DFT results

orthorhombic N<sub>3</sub>I [#36], at 4 GPa by SOGGA11-X → theoretical band-gap energy 4.30 eV
orthorhombic VTiTaB<sub>3</sub> [#44], on the lattice of VTiTaC3 by MS2 → theoretical band-gap energy 0.00 eV
CS2 [C2/c] by DFT (LDA) → theoretical band-gap energy 2.23 eV
ZnInAlTe4 [I-4] by AM05 → theoretical band-gap energy 1.18 eV
hexagonal Co<sub>3</sub>Si [#194], +3% uniaxial strain along [1-100] by DFT-HSE06 → theoretical band-gap energy 0.00 eV; vs measured: unstrained Co3Si (phase not stated): band gap = 0 eV (metallic, no gap)
orthorhombic C<sub>2</sub>H<sub>2</sub>N<sub>2</sub>S<sub>2</sub> [#61], at 1.5 GPa by GW (G₀W₀@r2SCAN) → theoretical band-gap energy 4.85 eV
SnIn4Te7 [P-3m1] by DFT-HSE06 → theoretical band-gap energy 0.00 eV
AgPbOBr [P4/nmm] by DFT-r2SCAN → theoretical band-gap energy 0.66 eV
InSeCl7 [P1], at 2 GPa by HSE06+D3 → theoretical band-gap energy 4.21 eV
orthorhombic Co<sub>2</sub>Pd<sub>2</sub>Pt<sub>3</sub> [#44] by PBEsol+DMFT → theoretical band-gap energy 0.00 eV
monoclinic LaTlInAsSe<sub>4</sub> [#10] by DFT-r2SCAN → theoretical band-gap energy 0.00 eV
Be3CdCu3S7 [R3m] by BEEF-vdW → theoretical band-gap energy 0.00 eV
tetragonal Pb<sub>4</sub>ZnSe<sub>2</sub>Te<sub>3</sub> [#107] by DFT-HSE06 → theoretical band-gap energy 0.48 eV
orthorhombic Ca<sub>2</sub>TaO<sub>3</sub> [#71], at 8 GPa by DFT-HSE06 → theoretical band-gap energy 0.00 eV
tetragonal La<sub>2</sub>MnAlO<sub>6</sub> [#123] by DFT (LDA) → theoretical band-gap energy 0.00 eV
tetragonal Na<sub>4</sub>UO<sub>5</sub> [#87], +2.25% uniaxial strain along [001], other dimensions held by DFT-r2SCAN → theoretical band-gap energy 2.41 eV